Calculated properties

ZrNiAl (space group P-62m) by GGA-PBEsol => formation energy -0.67 eV/atom
hexagonal Ir1 Mg3 (space group P6_3/mmc) by r²SCAN => formation energy -0.33 eV/atom